First-principles data

* Br-covered Si(100) at 1.7 Br atoms/nm², starting from the clean p(2×2) buckled-dimer surface, removal of one surface atom as SiBr(g), surface area of 1.18 nm² per cell: r2SCAN+rVV10 (remark: not checked against measurements; an upper bound) E$_{rem}$, lowest value among the sites found, any ligands sourced from the surface 5.96 eV